HSE06 predicts that ScPdCuNi3 (R3m) has a computed VBM–CBM gap of 0.0 eV.
LDA gives the (010) facet of monoclinic Sc$_{6}$Ge$_{2}$PTe$_{3}$ (C2/m, no. 12) (t$_{film}$ = 5.9 Å) a computed VBM–CBM gap of 0.0 eV.
r2SCAN predicts that a (110) film of SnPb$_{3}$Se$_{4}$ (parent-cubic {100} orientation, with a thickness of about 12 Å) has a computed VBM–CBM gap of 1.1 eV.
r2SCAN gives Ti3Nb3Pt2 (R32) a computed VBM–CBM gap of 0.0 eV.
r2SCAN-L gives the (100) facet of tetragonal InZr$_{2}$Mg (I4/mmm, no. 139) (t$_{film}$ = 10.9 Å) a computed VBM–CBM gap of 0.0 eV.
HSE06 gives the (010) facet of monoclinic Zn$_{3}$SSe$_{2}$ (Cc, no. 9) (t$_{film}$ = 17.6 Å) a computed VBM–CBM gap of 2.8 eV.
HSE06 gives tetragonal Al$_{5}$Sc$_{4}$Mg (P4/mmm, no. 123) a computed VBM–CBM gap of 0.0 eV.
PBEsol predicts that Pd3NiSi4 (Pm) has a computed VBM–CBM gap of 0.0 eV.
HSE06 gives monoclinic Pd$_{4}$Os$_{3}$ (C2/m, no. 12) a computed VBM–CBM gap of 0.0 eV.
HSE06 gives YGa3Al2 (P-3m1) a computed VBM–CBM gap of 0.0 eV.
HISS+SOC gives the (110) surface of CdSnSb2 (I-42d) (4.6 Å film) a computed VBM–CBM gap of 1.3 eV.
PBEsol gives the (001) surface of Sr3SeTe2 (Immm) (20.6 Å film) a computed VBM–CBM gap of 1.3 eV.